compound	symmetry	case	method	remark	result
In₃AuAs₄	I4̄2m, no. 121	-	PET-OMAD-S (machine-learned potential)	without LO-TO splitting	highest optical phonon frequency at Γ 211 1/cm
MgCdZn3Se5	R3m	-	PET-OMat-S+D3(BJ) (machine-learned potential)	-	atomic volume 24 Å^3/atom
Ga2AlAsSb2	P3m1	-	PBEsol	-	formation energy per atom -0.2 eV per atom
SrPdSb	P-6m2	+3% uniaxial strain along [1-100], other dimensions held	PET-OMAD-S (machine-learned potential)	-	ΔE vs. the undeformed cell 7.823 meV per atom; tension-positive uniaxial stress 3.080 GPa
2H-YCuO₂	P6₃/mmc, no. 194	under biaxial strain of +1.6% in the (101̄0) plane	PET-OMat-S (machine-learned potential)	-	atomic volume 16 Å^3/atom
SrRuO4F	C2/m	-	HSE06	-	highest spin moment of any atom 0.436 Bohr magnetons
ScIrCoIn	F4̄3m, no. 216	-	OFR2	-	formation energy per atom -0.5 eV per atom
Ge₃S₄Te₂	P3̄m1, no. 164	-	LDA	-	D(E) averaged from about 0.2 eV below to about 0.2 eV above E_F 0.441 states/eV per atom